We ran r²SCAN on a carbon–sulfur defect pair (C$_{Si}$–S$_{Si}$) in diamond cubic Si (charge 0, C3v symmetry, local vibrational mode: the only one, 2-fold degenerate) and found that its ν$_{harm}$ is 789 cm^-1, its harmonic frequency calculated in the 64-atom host supercell with one k-point is 796 cm^-1 and its ω$_{harm}$ (¹²C → ¹³C at the defect's C) is 764 cm^-1.
We ran PBEsol on the band of the symmetric C-H stretch of CH2 bonded to C and Si (one mode per cell) at the reacting site after the step O-H* + Si(nPr)(OMe)3 → O-Si(nPr)(OMe)2* + MeOH on (101)-oriented alpha-cristobalite SiO$_{2}$ with 4.9 Q3 Si-OH surface sites per nm² (1.6 nm² cell) (remark: such values missed their lab check in r2SCAN+rVV10; the product may have lower forms) and found that its ν̃_harm is 2933 cm^-1.